DFT results

| Compound | Symmetry | Case | Method | Electron work function [eV] |
|---|---|---|---|---|
| Ru2NiCuAl4 | I4mm | (100) surface, 6.0 Å film | PBEsol | 4.81 |
| CaBi(110) surface | P4/mmm | 5.2 Å film | PBEsol | 3.57 |
| TiTcCoSn(110) surface | F-43m | 4.3 Å film | PBEsol | 4.36 |
| BaY2Ag3 | P4/mmm | (110) surface, 5.2 Å film | LDA | 2.26 |
| LiNi2Si(110) surface | Fm-3m | 5.8 Å film | optB88-vdW | 3.93 |
| Pd2Au(001) surface | C2/c | 9.2 Å film | LDA | 5.80 |
| MgSc2B6(10-10) surface | P6/mmm | 4.7 Å film | HSE06 | 4.26 |
| RbSb(010) surface | P21/c | 14.3 Å film | r2SCAN | 2.98 |
| Mg2Hf2Ti | I4/mmm | (110) surface, 4.2 Å film | LDA | 3.23 |
| Sr3In4Ga2 | C2/m | (010) surface, 9.7 Å film | HSE06 | 3.61 |
| RuB | - | (10-10) thin film, about 12 Å thick, with Ga for the outermost B | r2SCAN | 4.18 |
| NiHfAs2(100) surface | P4/nmm | 9.5 Å film | HSE06 | 4.49 |
| Heusler YAg2In(110) surface | - | 9.7 Å film | r2SCAN | 3.88 |
| NbWGe2Si2(100) surface | C2/m | 12.2 Å film | PBEsol | 4.28 |
| TaRhCuGa(110) surface | F-43m | 6.5 Å film | HSE06 | 4.61 |
| FeN4(110) surface | P-1 | 7.1 Å film | LDA | 5.63 |